AM05 run on Ti2Ag5 (I4/mmm) finished: optical reflectance for 589 nm light = 72.12 %, real refractive index (589 nm) = 2.151, imaginary refractive index (589 nm) = 4.575, real refractive index (193 nm) = 0.950, imaginary refractive index (193 nm) = 1.717
DFT-PBEsol run on Zr4GeCdC2 (P-6m2) finished: optical reflectance for 589 nm light = 50.87 %, real refractive index (589 nm) = 2.616, imaginary refractive index (589 nm) = 2.867, real refractive index (193 nm) = 1.720, imaginary refractive index (193 nm) = 2.295
DFT-r2SCAN run on W₃NbAl₂N₂ (#156), on the lattice of Ti3NbAl2N2 finished: optical reflectance for 589 nm light = 55.13 %, real refractive index (589 nm) = 2.692, imaginary refractive index (589 nm) = 3.220, real refractive index (193 nm) = 2.369, imaginary refractive index (193 nm) = 2.268
G0W0+BSE run on Li₂BaSiO₄ (lithium barium orthosilicate) (#121), +2% biaxial strain in the (100) plane, other dimensions held finished: optical reflectance for 589 nm light = 7.936 %, real refractive index (589 nm) = 1.784
DFT-r2SCAN run on In₄Al₂Sb₃As₃ (#115), +2.4% biaxial strain in the (001) plane finished: optical reflectance for 589 nm light = 37.41 %, real refractive index (193 nm) = 0.921, imaginary refractive index (193 nm) = 2.284
DFT-r2SCAN run on Ti₃Nb₃Au₂ (#155) finished: optical reflectance for 589 nm light = 67.42 %, real refractive index (589 nm) = 2.865, imaginary refractive index (589 nm) = 4.499, real refractive index (193 nm) = 1.436, imaginary refractive index (193 nm) = 2.387
OFR2 run on AuPdNiGa (#47) finished: optical reflectance for 589 nm light = 63.69 %, real refractive index (589 nm) = 2.934, imaginary refractive index (589 nm) = 4.104, real refractive index (193 nm) = 1.516, imaginary refractive index (193 nm) = 1.849
DFT-PBEsol run on ZrRuSi (#189), +1.5% uniaxial strain along [11-20] (remark: doubtful: the k-mesh, or the interpolation on it, may be too coarse) finished: optical reflectance for 589 nm light = 55.43 %, real refractive index (589 nm) = 4.147, imaginary refractive index (589 nm) = 3.275
LAK run on La2CoNiCu2Si4 (P4mm), +3% biaxial strain in the (110) plane finished: optical reflectance for 589 nm light = 45.72 %, real refractive index (589 nm) = 2.386, imaginary refractive index (589 nm) = 2.473, real refractive index (193 nm) = 1.750, imaginary refractive index (193 nm) = 2.132
DFT-HSE06 run on cubic strontium titanate (#221), +4.5% shear strain between [001] and [110] (remark: doubtful: two programs disagree under PBEsol) finished: optical reflectance for 589 nm light = 14.47 %, imaginary refractive index (193 nm) = 1.538
DFT-r2SCAN run on corundum-type vanadium sesquioxide, +0.5% biaxial strain in the (11-20) plane finished: optical reflectance for 589 nm light = 12.56 %, real refractive index (589 nm) = 1.781, imaginary refractive index (589 nm) = 0.643, real refractive index (193 nm) = 2.682, imaginary refractive index (193 nm) = 1.118
r2SCAN+D3(BJ) run on AgInS (Ima2) finished: optical reflectance for 589 nm light = 40.68 %, real refractive index (589 nm) = 3.212, imaginary refractive index (589 nm) = 1.980, real refractive index (193 nm) = 1.423, imaginary refractive index (193 nm) = 1.692
DFT-PBEsol run on NbCo₂Ag (#123), P4/mmm order with 67% unlike pairs finished: optical reflectance for 589 nm light = 69.29 %, real refractive index (589 nm) = 4.554, imaginary refractive index (589 nm) = 5.336, real refractive index (193 nm) = 1.372, imaginary refractive index (193 nm) = 2.021
N12 run on AuSbAs (#198), at 2 GPa finished: optical reflectance for 589 nm light = 64.54 %, real refractive index (589 nm) = 3.555, imaginary refractive index (589 nm) = 4.399, real refractive index (193 nm) = 1.110, imaginary refractive index (193 nm) = 2.052
DFT-PBEsol run on Mg₄TiAg₅ (#123) finished: optical reflectance for 589 nm light = 68.30 %, real refractive index (589 nm) = 2.021, imaginary refractive index (589 nm) = 4.047, real refractive index (193 nm) = 0.866, imaginary refractive index (193 nm) = 1.540
DFT-PBEsol run on BaGaP₂O₈ (#12) finished: optical reflectance for 589 nm light = 3.776 %, real refractive index (589 nm) = 1.452, imaginary refractive index (589 nm) = 0.154, real refractive index (193 nm) = 2.105, imaginary refractive index (193 nm) = 0.084